otherwise H-terminated Si(001)-(2×1), reaction GeH4(g) → GeH3* + H* (dissociative adsorption; GeH3 goes to the Ge atom and H to the Si atom) at the two atoms of one dimer (bare Si and bare Ge), slab model with a 2.36 nm² lateral cell by r2SCAN+rVV10 → zero-point energy correction to the activation energy from the adsorbed state -0.03 eV, zero-point vibrational contribution to the energy of the activated complex, relative to the separated reactants 0.00 eV, zero-point energy correction to the adsorption energy before reaction 0.03 eV, difference in zero-point energy between the product and the separated reactants (product minus reactants) 0.05 eV